bare Mo(110), B atom (in BCl2; bonded to 2 Cl, and to 3 Mo of the surface) of the adsorbed product of the step BCl3 → BCl2* + Cl*, coverage 0.89 per nm² by r2SCAN on r2SCAN+rVV10 geometries (remark: the product may have lower forms) → Q_Bader of B (ground state) 0.49 e, Bader charge on core-ionised B, counting the hole's positive charge -0.43 e, extra electrons in the adsorbate's Bader volumes with the core hole relative to the ground state (overestimate of charge transfer) 1.18
BH2OH* → BH2* + OH* on Ru(0001) by r2SCAN+rVV10//rev-vdW-DF2 (remark: not checked against measurements) → ΔE_rxn (species adsorbed separately) 0.72 eV
monoclinic hafnium(IV) oxide, oxygen vacancy defect next to a lanthanum atom occupying a hafnium lattice site, charge 0, spin 1/2, on the O site with 3 Hf at a mean 2.08 Å, about C1 symmetry, nucleus: La with 7 O at 2.23 to 3.13 Å, part of the defect, 3.74 Å from the atom with the most spin by PBEsol on HSE06 geometries (remark: hardly checked against measurements for such a metal; the isotropic part lacks core polarization) → ¹³⁹La isotropic hyperfine coupling constant 379 MHz, b(¹³⁹La) (A∥ = a_iso + 2b) 42.9 MHz
W(110) with 0.9 F per nm² on its terrace, etch step *W + *F → WF(g) (the W is an adatom, and takes F from the terrace), 1.13 nm² cell by r2SCAN+rVV10 (remark: the saddle may be that of another motion) → ZPE correction to the activation energy -0.01 eV
amorphous SiO2 with 4.1 OH/nm², reaction O-H* + HfCl4 → O-HfCl3* + HCl at a full inhibitor layer of benzotriazole (bound by benzotriazole + OH* → C6H4N3* + H2O; 2.1 per nm²), less one molecule per cell,, 1.45 nm² of surface per supercell by r2SCAN+rVV10 (remark: one patch of a glass that a learned potential made; the reference layer relaxed to a lower form; the slab has a lower form) → Bader atomic charge of the O atom taking part in the reaction, at the transition state -1.49 e, Bader atomic charge of the H atom taking part in the reaction, at the transition state 0.45 e, Bader atomic charge of the Hf atom taking part in the reaction, at the transition state 2.53 e, Bader atomic charge of the Cl atom taking part in the reaction, at the transition state -0.48 e
unsupported (100) nanosheet of 8 cation layers taken from cubic rock-salt MgO (Fm-3m), 2×2 cell, with 2 × (O replaced by 2 F) on each face per 35 Å² cell by r2SCAN+rVV10 (remark: not checked against measurements) → surface energy per unit area (mean of both faces, relative to the crystal and free HF and H2O at 0 K) -0.41 J/m2, energy relative to the bulk rock salt (Fm-3m) phase and free HF and H2O at 0 K -55.7 meV per cation, total-energy change per oxygen atom of the bare film replaced by 2 F, with uptake of HF and release of H2O (exothermic if negative) -1.850 eV, unsigned vacuum potential jump ΔV_vac between opposite faces 0.01 eV, IE shift vs. bare film (from bulk E_v, avg. of both faces) 1.04 eV
amorphous SiO2 with one OH group to six Si (modelled as Si36O75H6), reaction Si-O + HCl → Si-Cl + H-O of one molecule with one Si-O bond, at one 1.64 Å bond picked as typical, with the attacked Si bonded to 4 O, and the leaving O to 2 Si at an angle of 132° to the bond by PBE0-D3(BJ) on r2SCAN+rVV10 geometries (remark: barely checked against measurements; the glass is a bond-switching model; probably about 0.2 eV too low, to judge by coupled cluster on molecules; the highest of 2 saddles; includes a lasting rearrangement of the glass) → transition-state energy relative to the gas-phase molecule and pristine glass 1.74 eV
one H2 molecule on free-standing monolayer 1H-WSe2 with two Se vacancies, one in each face and as close as they can be, translocation transition state by r2SCAN+rVV10 (remark: the gas bonds to the opening on its way, and may stay there; the molecule splits and forms again on the way; the molecule can also react with the sheet) → highest harmonic normal-mode frequency of the guest with all host atoms fixed 3500 1/cm, frozen-sheet ν̃_harm of the 2nd highest guest mode 1096 1/cm, 3rd highest harmonic vibrational frequency of the guest (sheet fixed) 641 1/cm, ν_harm of the permeant's 4th highest vibration with the membrane immobilised 532 1/cm, ν_harm of the permeant's 5th highest vibration with the membrane immobilised 436 1/cm, imaginary frequency along the reaction coordinate with the sheet fixed 684 1/cm
the gas-phase dissociation CoCl(NH2)⁻ → Co(NH2)⁻ + Cl by ωB97M-V//ωB97X-D3(BJ) (remark: not checked against measurements) → dissociation energy (T = 0 K) 5.33 eV
bare W(110) versus amorphous Si3N4 with 4.3 NH2 and 4.3 NH per nm², initial uptake of MoCl5 after the inhibitor 1-hexyne (100 Pa; a full layer wherever it stays), precursor at 10 Pa by transition-state theory on r2SCAN+rVV10 (no better than guessing on published processes) (remark: this method missed its lab check on sticking probabilities; first steps on ideal surfaces, not a film's selectivity; one patch of a glass that a learned potential made; the limits are for a further step that takes 1 s or no time; the slab has a lower form; this approach missed its lab check on selectivity; uptake on Si3N4 may be too high; uptake on W(110) is rough) → lower bound on the orders of magnitude by which uptake is faster on W(110) than on Si3N4 at 250 °C -17.4, lower bound on the orders of magnitude by which uptake is faster on W(110) than on Si3N4 at 400 °C -17.4, lower bound on the orders of magnitude by which uptake is faster on W(110) than on Si3N4 at 550 °C -17.0, upper bound of log_10(r_W(110)/r_Si3N4), r = uptake rate, at 250 °C -10.4, upper bound of log_10(r_W(110)/r_Si3N4), r = uptake rate, at 400 °C -9.3, upper bound of log_10(r_W(110)/r_Si3N4), r = uptake rate, at 550 °C -8.0
hexagonal tantalum diboride (TaB2) in P6/mmm, copper diffusing interstitially by DFT (r2SCAN) (remark: not checked against measurements; the ideal crystal is unstable in this method) → barrier to long-range 3D migration 3.50 eV, formation energy of the highest transition state for Cu migration, referenced to bulk Cu 9.34 eV, energy cost of the true interstitial over the most stable form, where it replaces a host atom on its site 3.18 eV, diffusion barrier between interstitial sites, excluding paths that rest on a host atom's site 0.32 eV
Σ41 (910)[001] symmetric tilt grain boundary in fcc Cu by DFT (r2SCAN) (remark: not checked against measurements; may depend on the cell's size) → work of separation of the interface 2.91 J/m2
Al(C2H5)I2 adsorbed on Al-terminated Al3Ta(110) by r2SCAN+rVV10//rev-vdW-DF2 (remark: the same calculation in rev-vdW-DF2 missed its lab check) → adsorption energy (negative values indicate binding) -2.36 eV, ΔE_form (ref. Al(s), CH4(g), HI(g), H2(g)) -2.82 eV
amorphous InGaZnO4 (cooled at 3 K/ps), H atom (neighbours Zn at 1.67 Å (which has 4 O), Zn at 1.71 Å (3 O); nearest O at 2.26 and 2.35 Å) with the most spin in its sphere at interstitial H (charge 0; as H on metal; nearest metals Zn at 1.7 Å, Zn at 1.7 Å, Ga at 2.8 Å, In at 3.1 Å and In at 3.2 Å) by LAK on r2SCAN geometries (remark: a learned potential made the glass; the structure isn't a minimum in HSE06; this form is never the stable one in HSE06) → isotropic ¹H HFCC 672 MHz, ¹H hyperfine coupling tensor principal component (smallest in magnitude) 670 MHz, ¹H HFCC (intermediate-magnitude principal component) 671 MHz, largest-magnitude principal value of the ¹H hyperfine tensor 676 MHz
Sc,H-codoped polar orthorhombic HfO2 (Pca2₁) with Sc on 3.12% of cation sites and H on 1.56% of anion sites, unstressed, disorder represented by a single Hf31ScO63H quasirandom cell by DFT (LDA) (remark: not checked against measurements) → unit-cell dimension a 5.177 angstrom, unit-cell parameter b 4.976 angstrom, c 4.999 angstrom
clean (111) surface of iridium, C atom (in C3H9AlN; bonded to 3 H and N; one of 3 alike) of reacted AlH3(NMe3) (split into C3H9AlN (on Ir) and 3 × H (on Ir)), adsorption density 0.98 nm⁻² by PBEsol ΔSCF on r2SCAN+rVV10 geometries (remark: its lab check passed, but had no case like this; other products may be lower; the hole is probably overscreened in this small cell; a charge-transfer final state, so the main line may lie higher) → C 1s core-level binding energy relative to E_F (calibrated against one experimental peak) 287.53 eV
reaction Pt(CO)2(OH2)(g) + e⁻ → Pt(CO)2(g) + H2O⁺(g) + 2e⁻ by r2SCAN-D4//ωB97X-D3(BJ) (remark: not checked against measurements) → thermochemical reaction threshold ΔE(0 K) 12.60 eV
cubic aluminium (Al) in Fm-3m, antimony on a lattice site by DFT (r2SCAN) (remark: the same calculation in PBEsol missed its lab check) → diagonal component of the isotropic elastic dipole tensor, P_11 = P_22 = P_33 (positive for lattice expansion) 6.9 eV
free-standing Hf0.5Zr0.5O2 slab (parent phase: polar orthorhombic Pca21, orientation: (110), cation layers: 8), polarization along the c axis, alternating Hf/Zr layers, coverage of 4 H2O per 37 Å² on each surface by r2SCAN+rVV10 (remark: not checked against measurements) → d_1,2 (cation layers numbered from the surface, mean of both surfaces) 1.602 angstrom, d_2,3 (cation layers numbered from the surface, mean of both surfaces) 2.034 angstrom, d_3,4 (cation layers numbered from the surface, mean of both surfaces) 1.600 angstrom, d_4,5 (cation layers numbered from the surface, mean of both surfaces) 2.043 angstrom
wurtzite Al0.67Sc0.33N(0001) thin-film capacitor with its top and bottom Pt(111) electrodes shorted together, 8 cation planes thick, ordered alloy with zigzag chains of the rarer cation, fcc Pt strained to fit the film, abrupt single-domain model, with Mg in place of all the outermost cations at its top interface, polarized toward the top interface, polarity named as it started, at the interface that the polarization points away from by r2SCAN+rVV10 (remark: not checked against measurements; the film didn't stay uniform, so its phase and any polarization are only the starting ones) → area-normalised count of contacts from film nitrogen to electrode platinum 10.9 per nm², shortest N(film)–Pt(electrode) distance 2.09 angstrom, interatomic distance averaged over N(film)···Pt(electrode) contacts 2.12 angstrom, area-normalised count of contacts from film scandium to electrode platinum 14.5 per nm², shortest Sc(film)–Pt(electrode) distance 2.65 angstrom, interatomic distance averaged over Sc(film)···Pt(electrode) contacts 3.30 angstrom
extra Sn atom in FSG dielectric (SiOF) (7% F), q = +1, cell-to-cell mean by r2SCAN+rVV10 on r2SCAN geometries (remark: not checked against measurements; the glass is a bond-switching model; a lower path may be missing) → migration barrier over 10 Å from the lowest-energy site 1.02 eV
rutile MgF2 in P42/mnm, Li on Mg's site, in the growth that favours it most, with chemical potentials relative to the elements of -5.26 eV for Li and -9.34 eV for Mg by r2SCAN with HSE06 band edges (remark: not checked against measurements) → formation energy E_f of the defect with charge -1 for a Fermi level at the top of the valence band 3.80 eV, formation energy with the Fermi level at midgap -0.94 eV
cubic Laves phase Al2La by DFT (r2SCAN) (remark: not checked against measurements) → spin-summed Fermi surface area 18.5 Å⁻², Fermi velocity averaged over the Fermi surface 4.77 ×10⁵ m/s, DOS at E_F 0.609 states/(eV atom)
O (interstitial) at the C54-TiSi2 (011) twin GB, 3.53 solute atoms per nm², with a the shortest axis and c the longest by DFT (r2SCAN) → nearest-neighbour O–Si spacing (minimum) 1.70 angstrom, nearest-neighbour O–Ti spacing (minimum) 2.11 angstrom, Bader partial charge on the O solute -1.74 e, solute-induced expansion normal to the boundary (relative to the clean boundary) 0.18 angstrom
otherwise H-terminated Si(001)-(2×1), reaction Si2H6(g) → Si2H5* + H* (dissociative adsorption) at the two atoms of one dimer (bare Si and bare Si), slab model with a 2.36 nm² lateral cell by r2SCAN+rVV10 → r(Si-Si), bond formed, in the product geometry 2.35 angstrom, H-Si internuclear distance across the new bond in the optimized product structure 1.49 angstrom
freestanding ZrO2 membrane with (100) faces and 8 cation layers, derived from the tetragonal P42/nmc polymorph, Miller indices referred to a 3.6 × 3.6 × 5.2 Å cell, NH substituted for O, 1 per 37 Å² surface cell on each side by r2SCAN+rVV10 (remark: not checked against measurements; it may have no barrier to the lower form; only metastable) → ⟨q_Bader⟩ of cations in cation layer 1 (surface layer = 1, average of both faces) 2.57 e, ⟨q_Bader⟩ of cations in cation layer 2 (surface layer = 1, average of both faces) 2.62 e, ⟨q_Bader⟩ of cations in cation layer 3 (surface layer = 1, average of both faces) 2.68 e, ⟨q_Bader⟩ of cations in cation layer 4 (surface layer = 1, average of both faces) 2.69 e
Ge-doped 4H-SiC (P6₃mc, 1.56% of Si sites substituted, 7.6×10²⁰ cm⁻³), r2SCAN cell dimensions of the dopant-free crystal, periodic neutral dopants, h site 4-fold coordinated by C, local point group 3m, spin-orbit effects excluded by DFT (r2SCAN) (remark: not checked against measurements; another form is close in energy, and other methods may prefer it) → number of itinerant carriers in the host bands per dopant 0.00
gas-phase formation of TaHBr4 and AlH2Br from TaBr5 and AlH3 via ligand exchange by transition-state theory with Eckart tunneling on ωB97M-V//ωB97X-D3(BJ) (remark: not checked against measurements; in ωB97M-V at 300 °C it's limited by collisions, so only an upper bound; overstated, as the saddle lies below the reactants) → log10 of the reaction efficiency k/k_coll at 100 °C in the high-pressure limit 0.0, log10 of the reaction efficiency k/k_coll at 200 °C in the high-pressure limit 0.0, log10 of the reaction efficiency k/k_coll at 300 °C in the high-pressure limit 0.0, log10 of the reaction efficiency k/k_coll at 400 °C in the high-pressure limit 0.0
tetragonal Al3 Ru2 in I4/mmm, interstitial aluminum by DFT-PBEsol (remark: the same calculation in r2SCAN missed its lab check on diffusion in compounds; a lower path may exist; uses lower magnetic states in which it wasn't relaxed) → c-axis migration barrier 1.84 eV, activation enthalpy for diffusion parallel to c, ΔH_f + ΔH_m, at stoichiometry and 300 °C 6.98 eV
bixbyite diindium trioxide in Ia-3, interstitial oxygen, M_tot = 1 μ_B at q = -1, M_tot = 0 μ_B at q = -2 by HISS (remark: one charge is never the lowest (negative U); the host also self-traps holes; such barriers missed their lab check, and real ones can be far lower) → non-radiative hole-capture barrier by Marcus theory, starting from charge state -2 0.15 eV
4-layer stack of InSe in AbbA CaaC AbbA BaaB stacking, site letters run upward through the stack, cations lowercase and anions uppercase by optB86b-vdW (remark: not checked against measurements) → atom-averaged electrostatic potential of layer 2 minus that of layer 1 (counting from the bottom) 30.2 mV, atom-averaged electrostatic potential of layer 3 minus that of layer 2 (counting from the bottom) -12.8 mV, atom-averaged electrostatic potential of layer 4 minus that of layer 3 (counting from the bottom) -19.6 mV
β-Si3N4(0001) with 6.0 OH and 6.0 NH per nm², aniline adsorbed, 1.50 nm² cell by transition-state theory on rev-vdW-DF2//r2SCAN+rVV10 (remark: not checked against measurements; the slab has a lower form) → Arrhenius activation energy for molecular desorption (250 °C) 0.58 eV, log10 of the molecular desorption rate constant in s⁻¹ at 150 °C 10.1, log10 of the molecular desorption rate constant in s⁻¹ at 250 °C 11.5, log10 of the molecular desorption rate constant in s⁻¹ at 350 °C 12.4, log10 of the molecular desorption rate constant in s⁻¹ at 450 °C 13.0